DFT results

## Rh2Si (Pnma), (012) surface, outer planes as cut: Si/Rh/Rh/Rh2 at depths of 0.0/0.2/0.3/0.9 Å, axes: 5.5 × 3.9 × 7.4 Å
optB88-vdW//rev-vdW-DF2 results
remark: not checked against measurements
surface energy γ: 2.20 J/m²

## ruthenium metal (P63/mmc, No. 194), (2-1-10)-oriented surface, unreconstructed stepped surface, (10-10) terraces with closely spaced top two planes, edge termination second lowest in PBEsol energy, with 5-fold coordinated Ru as its least coordinated atom
RPBE on rescaled PBEsol geometries results
remark: not checked against measurements
surface energy γ: 3.15 J/m²